First-principles data

r2SCAN predicts that Ir on Ti's site in rutile TiO2 [P42/mnm] (net spin 2 μB at charge +1 and 1 μB at charge 0) (remark: depends on the cell's size) has a mass-weighted atomic displacement between the relaxed +1 and 0 charge states of 1.47 amu^½ Å and a maximum ionic displacement between the +1 and 0 charge states of 0.07 Å.
HSE06 gives Sr on Hf's site in HfZrO4 [Pc] (net spin 2 μB at charge +2 and 1 μB at charge +1) (remark: the same atoms are lower as another defect) a mass-weighted atomic displacement between the relaxed +2 and +1 charge states of 3.46 amu^½ Å and a maximum ionic displacement between the +2 and +1 charge states of 0.33 Å.
HISS predicts that Si on C's site next to interstitial H in 4H-SiC [P63mc] (on the hexagonal site of C, net spin 1 μB at charge 0 and 0 μB at charge -1, in a metastable form at charge -1) (remark: one charge is never the lowest (negative U)) has a mass-weighted atomic displacement between the relaxed 0 and -1 charge states of 1.25 amu^½ Å and a maximum ionic displacement between the 0 and -1 charge states of 0.49 Å.
HSE06 gives an oxygen vacancy (V_O) in bromellite (beryllium oxide) (spin state with total moment 0 μB for defect charge 0 and 1 μB for defect charge -1) (remark: one charge is never the lowest (negative U)) a mass-weighted atomic displacement between the relaxed 0 and -1 charge states of 1.36 amu^½ Å and a maximum ionic displacement between the 0 and -1 charge states of 0.20 Å.